DFT results

Calculations on the (100) facet of C38-type AlMnGe (5.8 Å film) with DFT-PBE yield a density of states within about 0.2 eV of the Fermi level of 0.771 states/eV per atom, a spin polarisation near the Fermi level of -22.58 % and a largest spin moment on one atom of 2.441 μB.
Calculations on a freestanding sheet of Hf2SSe2Te (space group Cm) (2 layers) with PBE+D3(BJ) yield a work function of 4.87 eV.
Calculations on a nitrogen dopant on an oxygen site (N_O) (site 1 of 3) in GeTi3O8 (space group C222) (4.17% N) with DFT (r2SCAN) yield a net spin moment of the cell of 1 μB and a largest spin moment on one atom of 0.533 μB.
With DFT (r2SCAN), we obtain for a neutral oxygen vacancy (V_O) (site 4 of 4) in Sn2HfSiO8 (space group Cmm2) (24-atom cell, from the pure elements) (remark: doubtful: it includes the strain energy of another functional's geometry) a defect formation energy of 4.69 eV.
Calculations on a neutral Pd-on-Si antisite in Pd2Si (space group Pnma) (24-atom cell) with DFT (r2SCAN) yield a density of states within about 0.4 eV of the Fermi level of 0.282 states/eV per atom.
Calculations on a freestanding sheet of Tl2O (space group R-3m) (1 layer) with PBEsol+D3(BJ) yield a hole mass (harmonic mean over directions) of 0.195 m_e.
Calculations on In3Al3SbP2As3 (space group P31m) with HSE06@PBE yield a calculated widest gap near the Fermi level of 1.599 eV and a calculated gap between filled and empty levels of 1.599 eV.
Calculations on K2NiF4-type SnBa2O4 with vdW-DF-cx yield a calculated smallest direct gap of 2.641 eV.
With PET-OMAD-S (machine-learned potential), we obtain for MoAl12 (space group Im-3) a volume of 16.4 Å³/atom.
Calculations on antifluorite Li2S (space group Fm-3m) with hybrid DFT (HSE06) yield a calculated widest gap near the Fermi level of 4.332 eV and a calculated gap between filled and empty levels of 4.332 eV.
With DFT (r2SCAN), we obtain for the (001) facet of wolframite-type TaInO4 (10.3 Å film) an ionization energy of 7.02 eV.
Calculations on the (11-20) facet of AlGaAs2 (space group P3m1) (8.0 Å film) with hybrid DFT (HSE06) yield a calculated smallest direct gap of 2.346 eV.